DFT results

formula	symmetry	system	method	perpendicular strain ε<sub>⊥</sub> along the (0001) normal [%]
Ni2CuSn	R3m	+2% biaxial strain in the (0001) plane	PBEsol	-1.391
ScCu<sub>2</sub>GaO<sub>4</sub>	P312	+3% biaxial strain in the (0001) plane	PBEsol	-1.556
WMoRu<sub>6</sub>	P-6m2	+2% biaxial strain in the (0001) plane	PBEsol	-1.289
GaAl<sub>2</sub>N<sub>3</sub>	P3m1	+2% biaxial strain in the (0001) plane	PBE	-0.716
Sn6SiO8	P63mc	-0.8% biaxial strain in the (0001) plane	PBEsol	0.441
CuO (copper monoxide)	P6<sub>3</sub>/mmc	+2% biaxial strain in the (0001) plane	PBE+D3(BJ)	-3.078
Ti<sub>3</sub>HfCN<sub>3</sub>	R3m	+4.5% biaxial strain in the (0001) plane	r²SCAN	-2.681
ScInGa<sub>2</sub>O<sub>6</sub>	R3	+1.5% biaxial strain in the (0001) plane	PBEsol	-1.330
YbMg<sub>2</sub>Bi<sub>2</sub>	P-3m1	-1.2% biaxial strain in the (0001) plane	PBE	0.861
PdTe2	P-3m1	-1% biaxial strain in the (0001) plane	PBEsol	1.189
Bi2Te	P-3m1	+0.75% biaxial strain in the (0001) plane	PBE	-0.867
ZrNb3C4	R-3m	+3% biaxial strain in the (0001) plane	PBE	-1.901
AlNi	R-3m	+4.5% biaxial strain in the (0001) plane	PBEsol	-2.385
HfSnSe<sub>4</sub>	P-3m1	+0.8% biaxial strain in the (0001) plane	PBE+D3(BJ)	-0.467
WZrS<sub>3</sub>Se	P3m1	+2.4% biaxial strain in the (0001) plane	r²SCAN+D3(BJ)	-0.862
CdSiSeTe2	R3m	-1.2% biaxial strain in the (0001) plane	rVV10	0.988